Computed values

## MgScHf, slab cut parallel to the (100) plane, around 8 Å in thickness
mBEEF results
density of states within about 0.2 eV of the Fermi level: 1.173 states/eV per atom

## ordered Mg0.375Cd0.25Zn0.375O (space group Cm), nitrogen substitutional on oxygen (NO) (site 4 of 8), 1 of 16 replaced
GW (G₀W₀@r2SCAN) results
calculated widest gap near the Fermi level: 1.659 eV
calculated gap between filled and empty levels: 1.659 eV